First-principles data

Ca2MnWO6 (R3)
functional: r2SCAN+U
bulk modulus: 124 GPa